First-principles data

Calculations on the band of the O-H stretch of hydrogen-bonded OH bonded to Si (the lower in wavenumber of 2 such; one mode per cell) at the reacting site after the step O-SiMe3* + SiH2(NEt2)2 → O-SiH2(NEt2)* + SiMe3(NEt2) (earlier: SiMe3(NMe2) binds at O-H and loses NMe2 as HNMe2) on α-cristobalite SiO2(101) surface with 4.9 single silanol groups per nm² (cell area 1.6 nm²) with rev-vdW-DF2 (remark: the product may have lower forms) yield a mean length of the stretching bonds of 1.019 Å.